Q: What does transition-state theory on optB88-vdW//r²SCAN+rVV10 (no better than guessing on published processes) give for the initial uptake of tricarbonyl(trimethylenemethane)ruthenium after the inhibitor butylphosphonic acid (100 Pa; a layer with a one-molecule gap in each cell wherever it stays) on TiN(111) bearing a full monolayer of O on the next N sites, one third of them capped with H, vs. amorphous SiO2 at 4.1 OH/nm² (precursor pressure at the surface 10 Pa) (remark: r2SCAN+rVV10 missed its lab check on sticking probabilities; first steps on ideal surfaces, not a film's selectivity; one patch of a glass that a learned potential made; the reference surface relaxed to a lower form; the slab has a lower form; this approach missed its lab check on selectivity; uptake on SiO2 may be too high; uptake on oxidised TiN is rough)?
A: The log₁₀ of the uptake-rate ratio of oxidized TiN to SiO2 at 150 °C is 1.9 and the log₁₀ of the uptake-rate ratio of oxidized TiN to SiO2 at 250 °C is 1.6.